Sn4Pb2STe5 (P3m1), -1.5% uniaxial strain along [11-20] / DFT-HSE06 / calculated direct band gap 0.584 eV
Ba₄SO₃ (P-43m, No. 215) / DFT-HSE06 / calculated direct band gap 3.566 eV
Mg₃CdBeSeTe₄ (Cm, No. 8) / DFT-HSE06 / calculated direct band gap 2.387 eV
C52H62Si2 (P-1), at 3 GPa / DFT (LDA) / calculated direct band gap 0.505 eV
Pb₂Ta₂O₇ (lead pyrotantalate) (C2/m, No. 12) / DFT-r2SCAN / calculated direct band gap 3.478 eV
KTlI₂ (potassium thallium iodide) (R-3m, No. 166) / DD-RSH-CAM / calculated direct band gap 4.647 eV
Al2B6N5P3 (P3m1), +2% uniaxial strain along [1-100], other dimensions held / AM05 / calculated direct band gap 0.847 eV
KAlSe₂ (potassium aluminum selenide) (I4/mcm, No. 140), +1.2% (001) biaxial strain / DFT-HSE06 / calculated direct band gap 3.941 eV / median optical excitation energy 7.226 eV / strain energy per atom 1.147 meV/atom / mean in-plane stress σ∥ (positive = tensile) 0.594 GPa
ScInGaAlAs4 (Pm), at 0.5 GPa / DFT-PBEsol / calculated direct band gap 0.613 eV
Sr₄Ga₆O₁₂S (I-43m, No. 217) / DD-RSH-CAM / calculated direct band gap 5.346 eV
Ca₄AsS₂Cl (I4/mmm, No. 139) / TPSSh / calculated direct band gap 2.115 eV
NaC (sodium carbide) (Immm, No. 71) / LAK / calculated direct band gap 3.845 eV